Simulation summary

Compound; Space group; System; experiment; Method; Remark; me* [m0]
CuAg2PO4; P1; -1.6% uniaxial strain along [001]; -; DFT (r2SCAN); -; 0.94
CS2; P42/mnm; -; -; PBEsol+D3; -; 0.97
TaAg3S3Te; R3m; -; -; DFT-PBEsol; doubtful; 0.65
ZnCs2S2; Ibam; on the lattice of Rb2ZnS2; -; DFT (r2SCAN); -; 0.56
HfSn2Se6; -; sheet; -; DFT-PBEsol; doubtful: the gap is so narrow that the bands may be inverted; 0.40
Sn2BiScSe2S3; Cm; +1.2% biaxial strain in the (001) plane; -; OFR2; -; 0.23
BiAuCs2; Cmcm; -; -; DFT (r2SCAN); -; 0.23
LiC2N3; Cmcm; -; -; r²SCAN+D3(BJ); -; 1.03
β-tungstia; Pbcn; at 4 GPa; WO3 (P21/c) at ambient pressure: electron mass = 0.9 m_e (298 K, approximate value); r²SCAN+SOC; -; 0.44
15R-carborundum; -; +2.25% shear strain between [11-20] and [1-100]; unstrained SiC (15R, R3m): electron mass = 1 m_e; AK13; -; 0.39
AuCs3Ge4; Pmmn; -; -; DFT (r2SCAN); -; 0.69
stannite Cu2ZnSiS4; I-42m; -; -; DFT-PBEsol; -; 0.20
C2H6N10O2; P-1; -; -; optB86b-vdW; doubtful; 3.22
Ga4Al3As7; R3; at 4 GPa; -; DFT (LDA); doubtful: the result may owe much to the strain of another method's geometry; 0.33
Mg3Be2Se2Te3; R3m; +2% biaxial strain in the (0001) plane; -; hybrid DFT (HSE06); -; 0.25
BiCoTi; F-43m; -; -; DFT (LDA); -; 2.02
PdRb2BrCl2I; Amm2; -; -; DFT (r2SCAN); -; 0.75
CaSnCl4; C2/m; on the lattice of CaSnBr4; -; hybrid DFT (HSE06); -; 0.97
GeO2; Pbca; on the lattice of TiO2; -; DFT-PBEsol; -; 0.17
C5N4; R3c; at 2 GPa; -; PBEsol+D3(BJ); -; 1.69
indium gallium zinc oxide; R3m; +1.5% shear strain between [11-20] and [1-100]; unstrained InGaZnO4 (amorphous): electron mass = 0.34 m_e; vdW-DF-C09; -; 0.19
PbSbF5; Cc; -; -; r²SCAN+rVV10; -; 1.29
K2TeO2F4; I4/m; -; -; mBJ; -; 2.25
C10H8BrN3O2; P2_1/m; -2% biaxial strain in the (001) plane; -; r²SCAN+D3(BJ); doubtful; 7.84
InCuC4N4; P-43m; -; -; DFT-PBEsol; -; 2.14
cubic SrSnO3; Pm-3m; +1.5% biaxial strain in the (111) plane; -; GLLB-SC; -; 0.25
Al2BiLaO6; P-3m1; -; -; DFT (r2SCAN); -; 0.48
InScY6N8; P2/m; +1.6% uniaxial strain along [100]; -; DFT (r2SCAN); -; 0.27
Freon 13; Cmc2_1; at 3 GPa; -; DFT (r2SCAN); -; 2.23
HfInNaF6; P312; +3% biaxial strain in the (10-10) plane; -; DFT (r2SCAN); -; 0.74
SnGe3Se3Te; Pm; -; -; rev-vdW-DF2; doubtful; 0.35
CrRbS2O8; P-3; on the lattice of KCrS2O8; -; OFR2; doubtful; 9.17